Simulation summary

[r2SCAN+U] CoP2O6 (#15): formation energy = -2.23 eV/atom